Mo<sub>4</sub>S<sub>3</sub>Se<sub>2</sub>Te<sub>3</sub> (P3m1, No. 156), Re replacing Mo (site 2 of 4), sublattice concentration 1/12 / PBE+D3(BJ) / ΔE<sub>sub</sub>: 1.23 eV
Cu3Sn (P63/mmc), Zn substituting for Sn, 1 in 6 / PBEsol (remark: doubtful) / ΔE<sub>sub</sub>: 0.05 eV
WSSe (P-6m2, No. 187), Nb replacing W (next to 6 S), sublattice concentration 1/8 / PBE+D3(BJ) / ΔE<sub>sub</sub>: -1.01 eV
Li<sub>2</sub>AgP (P6<sub>3</sub>/mmc, No. 194), Zn replacing Ag, sublattice concentration 1/6 / r2SCAN+D3(BJ) (remark: doubtful: it includes the strain energy of another functional's geometry) / ΔE<sub>sub</sub>: 0.18 eV
GaAlNAs (R3m, No. 160), Hg replacing Al, sublattice concentration 1/7 / r2SCAN (remark: doubtful: it includes the strain energy of another functional's geometry) / ΔE<sub>sub</sub>: 0.93 eV
HfCoNiSi2 (C2/m), Ga substituting for Si (next to 3 Co, 1 Ni and 1 Si), 1 in 12 / SevenNet-0 (machine-learned potential) / ΔE<sub>sub</sub>: 1.12 eV
Zr<sub>2</sub>Ta<sub>5</sub>C<sub>7</sub> (C2/m, No. 12), F replacing C (site 3 of 4), sublattice concentration 1/21 / SevenNet-0 (machine-learned potential) / ΔE<sub>sub</sub>: -1.52 eV
CaCl<sub>2</sub> (R-3m, No. 166), Br replacing Cl, sublattice concentration 1/32 / r2SCAN+rVV10 (remark: doubtful: it includes the strain energy of another functional's geometry) / ΔE<sub>sub</sub>: 0.44 eV
Li<sub>2</sub>ZrTeO<sub>6</sub> (R3, No. 146), Nb replacing Te, sublattice concentration 1/4 / PBEsol (remark: doubtful: it includes the strain energy of another functional's geometry) / ΔE<sub>sub</sub>: -5.35 eV
Al<sub>2</sub>B<sub>3</sub>As<sub>5</sub> (Cm, No. 8), S replacing As (site 4 of 5), sublattice concentration 1/15 / r2SCAN (remark: doubtful: it includes the strain energy of another functional's geometry) / ΔE<sub>sub</sub>: 1.14 eV
tetragonal ZrH<sub>2</sub>, N replacing H, sublattice concentration 1/32 / SevenNet-0 (machine-learned potential) / ΔE<sub>sub</sub>: -0.71 eV
CuSnO<sub>2</sub> (P4mm, No. 99), Sb replacing Cu, sublattice concentration 1/8 / PBE+D3(BJ) (remark: doubtful) / ΔE<sub>sub</sub>: -2.38 eV
In<sub>2</sub>GaAlAs<sub>4</sub> (R3m, No. 160), Pb replacing Ga, sublattice concentration 1/4 / PBEsol / ΔE<sub>sub</sub>: 1.29 eV
Pb<sub>2</sub>SnS<sub>3</sub> (P2<sub>1</sub>/m, No. 11), Cu replacing Pb (site 2 of 2), sublattice concentration 1/8 / PET-OMAD-S (machine-learned potential) / ΔE<sub>sub</sub>: 1.04 eV
In<sub>2</sub>PAs (R3m, No. 160), Pb replacing In (next to 3 As and 1 P), biaxial ε<sub>∥</sub> = +3% in (0001) ({111} in cubic indices), 1/14 substitution / PBE+D3 (remark: doubtful: it includes the strain energy of another functional's geometry) / ΔE<sub>sub</sub>: 0.84 eV
Cd2SeTe (P3m1), As substituting for Te, 1 in 9 / r2SCAN (remark: doubtful: it includes the strain energy of another functional's geometry) / ΔE<sub>sub</sub>: 1.52 eV